Calculated properties

| formula | case | functional | remark | result |
|---|---|---|---|---|
| Ru(0001)-p(2×2)-O (θ = 1/4, hcp sites) | N atom (bonded to 2 H and C, and to Ru of the surface) of intact adsorbed (3-aminopropyl)triethoxysilane, surface coverage 0.57 nm⁻² | r2SCAN ΔSCF on r2SCAN+rVV10 geometries | not checked against measurements | core-level N 1s binding-energy shift (relative to N bonded to 2 H and C in gaseous APTES, after adding the adsorbate-free surface's work function) 0.33 eV; initial-state part of the N 1s shift (relative to N bonded to 2 H and C in gaseous APTES, after adding the adsorbate-free surface's work function) 3.14 eV; final-state (screening) part of the N 1s shift (relative to N bonded to 2 H and C in gaseous APTES, after adding the adsorbate-free surface's work function) -2.81 eV |
| bare bixbyite In2O3(111) | N atom (bonded to 2 C and Hf, and to In of the surface; one of 2 alike) of intact adsorbed HfCp(NMe2)3, coverage 0.56 per nm² | HSE06 ΔSCF on r2SCAN+rVV10 geometries | not checked against measurements; at best metastable, as a reacted form is lower | N 1s CLS referenced to N bonded to 2 C and Hf in free CpHf(NMe2)3, average of 3 like atoms 0.90 eV |